{"formula": "a-In-Zn-O (cation ratio In:Zn = 1:1)", "case": "Zn atom (bonded to 4 O at 1.88 to 2.30 Å), melt-quench model no. 2, without defects", "xc": "r2SCAN with semicore states", "remark": "such values missed their lab check; a learned potential made the glass", "quadrupole coupling C_Q of ⁶⁷Zn [MHz]": 30.3}
{"formula": "L12 ScGa3", "case": "single-crystalline, (001) top surface, I ∥ [100], specularity parameter p = 0 at all surfaces", "xc": "r2SCAN + a Boltzmann size-effect model", "remark": "not checked against measurements; its bulk resistivity comes from a calculation that missed its lab check", "square-wire resistivity at 295 K (5 nm wide) [μΩ cm]": 32.7, "square-wire resistivity at 295 K (10 nm wide) [μΩ cm]": 22.5, "square-wire resistivity at 295 K (20 nm wide) [μΩ cm]": 17.3}
{"formula": "AlMe2Cl adsorbed on Si(100)-(2×1), with one Br on each dimer atom", "case": "coverage 0.85 per nm², intact", "xc": "rev-vdW-DF2//r2SCAN+rVV10", "remark": "not checked against measurements; counts from the monomer, though the vapour can be largely dimers; at best metastable, as a reacted form is lower in r2SCAN+rVV10", "adsorption energy (negative if bound) [eV]": -0.40}
{"formula": "clean (100)-oriented TiN surface", "case": "inhibitor layer of butyl(dimethylamino)dimethylsilane (bound by SiMe2(nBu)(NMe2) → SiC8H20N* + ½ H2), slab cell with a surface area of 1.78 nm²", "xc": "RPBE//r2SCAN+rVV10", "remark": "r2SCAN+rVV10 missed its lab check on layers' densities and losses; this layer may not form", "reaction energy per added molecule (from 0 to 0.6 per nm²) [eV]": 1.18, "reaction energy per added molecule (from 0.6 to 1.1 per nm²) [eV]": 1.25, "reaction energy per added molecule (from 1.1 to 1.7 per nm²) [eV]": 2.01, "reaction energy per added molecule (from 1.7 to 2.2 per nm²) [eV]": 2.53}
{"formula": "gaseous Ni(NH2)", "case": "name: amidonickel", "xc": "r2SCAN-D4//ωB97X-D3(BJ)", "remark": "not checked against measurements; a ground state's spin is unsure", "adiabatic electron affinity [eV]": 0.83, "anion vertical detachment energy [eV]": 0.95}
{"formula": "single Ru atom on freestanding monolayer 1H-WSe2 with an O_Se substitutional defect in the upper face", "case": "adsorbed from above", "xc": "r2SCAN+rVV10", "remark": "this method missed its lab check", "height above the sheet's mid-plane [Å]": 2.60}
{"formula": "fluorinated m-HfO2(-111) slab with 18.3 F atoms per nm² of surface", "case": "O atom (bonded to Mo) of intact adsorbed MoO2Cl2, adsorbed at an areal density of 0.76/nm²", "xc": "PBEsol ΔSCF on r2SCAN+rVV10 geometries", "remark": "not checked against measurements; the surface is metastable, as it has a lower form; a bond of the surface opens", "core-level O 1s binding-energy shift (relative to O bonded to Mo in gaseous MoO2Cl2) [eV]": 0.07}
{"formula": "amorphous Al2O3 with 7.2 OH/nm²", "case": "reaction O-H* + Hf(MeCp)2Me2 → O-Hf(MeCp)2Me* + CH4 (Hf(MeCp)2Me2 = dimethylbis(methylcyclopentadienyl)hafnium), 2.22 nm² surface unit cell, gas-phase pressure of 10 Pa", "xc": "transition-state theory on optB88-vdW//r2SCAN+rVV10", "remark": "r2SCAN+rVV10 missed its lab check on sticking probabilities; includes a surface proton's move; one patch of a glass that a learned potential made; the slab has a lower form", "Arrhenius activation energy of the reaction from the adsorbed state (250 °C) [eV]": 0.20, "log10 of the rate constant of the reaction from the adsorbed state in s⁻¹ (250 °C)": 9.1}
{"formula": "4H-SiC", "case": "Si-site Cu (CuSi), 4H polytype, charge -1, spin 1, on the hexagonal site of Si, about C3v symmetry, nucleus: Si with 4 C at 1.85 to 1.90 Å, 3.06 Å from the atom with the most spin, mean of 6 alike", "xc": "r2SCAN on HSE06 geometries", "remark": "not fully relaxed; the isotropic part lacks core polarization", "isotropic ²⁹Si hyperfine coupling a [MHz]": 4.93, "axial ²⁹Si hyperfine coupling b (A∥ = a + 2b) [MHz]": -0.62}
{"formula": "amorphous In-Ga-Zn oxide (In:Ga:Zn = 4:2:3)", "case": "O atom (neighbours Zn at 2.04 Å (which has 4 O), In at 2.16 Å (5 O), In at 2.25 Å (5 O), In at 2.27 Å (6 O); 2.88 Å from the defect) at an O vacancy (charge 0; the missing O was bonded to 2 In and 2 Ga; nearest metals Ga at 1.5 Å, Ga at 1.9 Å, In at 2.4 Å, In at 2.5 Å and Zn at 3.5 Å), 1 eV broadening, energy scale calibrated to ZnO's measured peak", "xc": "r2SCAN with a full core hole", "remark": "such values missed their lab check; a learned potential made the glass; it may ionize in a larger cell", "onset of the O K-edge absorption (where the cross-section reaches 0.25 Mb) [eV]": 531.51, "centroid of the O K-edge absorption (over 528 to 548 eV) [eV]": 538.00, "peak energy of the O K-edge absorption (1st of 2 peaks) [eV]": 533.0, "peak energy of the O K-edge absorption (2nd of 2 peaks) [eV]": 536.7}
{"formula": "breakdown of CH3C(CH2)(CH3)N already adsorbed on molybdenum (321) into CH3C(CH3)N* and CH2*", "xc": "optB88-vdW//rev-vdW-DF2", "remark": "the same calculation in rev-vdW-DF2 missed its lab check", "activation barrier from the adsorbed reactant [eV]": 0.92}
{"formula": "Ru(0001), with a full layer of H in fcc hollows versus amorphous SiO2 with 4.1 OH per nm²", "case": "initial uptake of MoCl5 after the inhibitor (dimethylamino)trimethylsilane (100 Pa; a full layer wherever it stays), precursor at 10 Pa", "xc": "transition-state theory on r2SCAN+rVV10 (no better than guessing on published processes)", "remark": "this method missed its lab check on sticking probabilities; first steps on ideal surfaces, not a film's selectivity; one patch of a glass that a learned potential made; the limits are for a further step that takes 1 s or no time; the slab has a lower form; this approach missed its lab check on selectivity", "lower limit of log10 of the uptake rate on H-covered Ru over that on SiO2 (250 °C)": 9.4, "upper limit of log10 of the uptake rate on H-covered Ru over that on SiO2 (250 °C)": 14.0}